Simulation summary

r2SCAN predicts that the (100) surface of SrCN2 (space group I4/mcm) has a γ_surf of 0.69 J/m². r2SCAN predicts that monoclinic K2ZnZrSe3S (space group Cm) has a magnetization M of 0.00 Bohr magnetons per atom. r²SCAN+rVV10 predicts that orthorhombic SrCdGeS4 (space group Ama2) has a V/N of 24.3 Å^3/atom. r2SCAN predicts that rhombohedral Lu2HfO4S (space group R-3m) has a V/N of 13.6 Å^3/atom.